We ran r2SCAN ΔSCF on r2SCAN+rVV10 geometries on a surface Rh atom (bonded to H and 9 Rh; 0.1 Å above the adsorbate-free surface's top heavy atom; one of 2 alike) beside the adsorbed product of the step C5H5* → C5H4* + H* (earlier: Cp is adsorbed alone) on bare Rh(111) (coverage 1.01 per nm²) (remark: its lab check passed, but had no case like this; the product may have lower forms) and found that its EB(Rh 3d5/2) (EF = 0, calibrated to one experimental line) is 306.79 eV, its Rh 3d5/2 binding energy shift relative to the substrate peak is -0.43 eV, its initial-state contribution to the Rh 3d5/2 core-level shift relative to the substrate peak is -0.48 eV and its Rh 3d5/2 final-state shift vs. the substrate line is 0.05 eV.